DFT results

Compound; Case; Method; Remark; Binding energy E_b of the rhodium 3d5/2 level with respect to the Fermi energy after calibration to one experimental line [eV]; Rh 3d5/2 BE shift from the substrate signal [eV]; Initial-state contribution to the Rh 3d5/2 core-level shift relative to the substrate peak [eV]; Final-state contribution to the Rh 3d5/2 core-level shift relative to the substrate peak [eV]
uncovered (111) face of rhodium; "surface Rh atom (bonded to 9 Rh, and to Cl and Si of the adsorbate; 0.1 Å above the adsorbate-free surface's top heavy atom; one of 2 alike) beside reacted Si2Cl6 (split into 2 × Cl2Si (on Rh) and 2 × Cl (on Rh)), coverage 1.01 per nm²"; r2SCAN ΔSCF on r2SCAN+rVV10 geometries; "its lab check passed, but had no case like this; other products may be lower"; 306.89; -0.33; -0.39; 0.06